Compound; Space group; Functional; Result
Nb3MnGa2C2; P3m1; r2SCAN; net magnetization 0.37 Bohr magnetons per atom
Y6RhAs2; P-62m; r2SCAN+rVV10; "4d-projected electron count per Y site in the occupied bands 2.0; occupied Y 4d band centre relative to EF -1.99 eV; 4d-projected electron count per Rh site in the occupied bands 8.3; occupied Rh 4d band centre relative to EF -2.74 eV; 4s-projected electron count per As site in the occupied bands 1.5; occupied As 4s band centre relative to EF -11.30 eV"
LiLa3B2O8; P-3m1; r2SCAN; volume per atom 11.0 Å³ per atom
Na3Y2MnO6; C2/m; r2SCAN+U; "ΔE_hull 71 meV atom⁻¹; theoretical density 4.32 g cm⁻³"
Zr4AuGa3; Pmm2; r2SCAN; "bandwidth of hyperbolic dispersion 0.00 eV; average interband contribution to Im(ε) in the 800–2500 nm range 32"
Sc5Ir6Zn; Immm; r2SCAN; worst-axis ρ0λ 16.4 ×10⁻¹⁶ Ω m²
Sc2PdAgGa4; Amm2; r2SCAN; "average Bader volume per Sc atom 11.9 Å3; average Bader volume per Pd atom 21.4 Å3; average Bader volume per Ag atom 20.9 Å3; average Bader volume per Ga atom 17.8 Å3"
Mg10PtBi4; I4/m; r2SCAN+rVV10; "me* in the ab plane 0.13 mₑ; me*[001] 0.12 mₑ"
Co2GeTa4Se12; C2/m; r2SCAN+rVV10; "3d-projected electron count per Co site in the occupied bands 7.8; occupied Co 3d band centre relative to EF -1.92 eV; 4s-projected electron count per Ge site in the occupied bands 1.7; occupied Ge 4s band centre relative to EF -7.03 eV; 4p-projected electron count per Ge site in the occupied bands 2.2; 5d-projected electron count per Ta site in the occupied bands 3.9"
Cr3MnGa2; P4mm; r2SCAN; enthalpy of formation -0.09 eV per atom
MnPd8Pt2; C2/m; r2SCAN; computed Eg^SOC 0.00 eV
YPt2In7; I4/mmm; r2SCAN; "11 component of the elastic stiffness tensor in Voigt notation 143 GPa; 12 component of the elastic stiffness tensor in Voigt notation 46.1 GPa; 13 component of the elastic stiffness tensor in Voigt notation 62.0 GPa; 33 component of the elastic stiffness tensor in Voigt notation 135 GPa; 44 component of the elastic stiffness tensor in Voigt notation 38.4 GPa; 66 component of the elastic stiffness tensor in Voigt notation 36.5 GPa"